Computed values

At the DFT-PBEsol level, Ir3PtCu4 in P4/mmm shows an elastic stiffness coefficient c33 of 262.8 GPa, an elastic stiffness coefficient c44 of 111.3 GPa, a polycrystalline Poisson's ratio ν (Hill average) of 0.359, a polycrystalline longitudinal sound velocity of 4.663 km s⁻¹, a transverse elastic wave velocity in the polycrystal of 2.185 km s⁻¹ and a θD from the mean sound velocity of 311.6 K.
When unstrained Sr4Ti3O10 (Ruddlesden-Popper, I4/mmm) is measured, a = 3.9, c = 28.1 Å. According to DFT-r2SCAN, Sr4Ti3O10 in I4/mmm (+1% biaxial strain in the (001) plane) has a cell length a of 3.944 angstrom, a unit-cell edge length c of 27.96 angstrom, a crystallographic density Dx of 4.994 g/cc, a mean distance to the closest neighbouring atom of 2.108 angstrom, a shortest Ti–neighbor distance in the first coordination shell of 1.933 angstrom and a distance from Ti to its farthest first-shell neighbor of 1.979 angstrom.
According to DFT-PBEsol, InAsSnS in R3m has a formation energy of -0.21 eV per atom.
At the DFT-HSE06 level, MgTl2SiSe4 in I-42m (-1% biaxial strain in the (001) plane) shows a lattice strain Δd/d0 of the (001) planes of 0.360 %.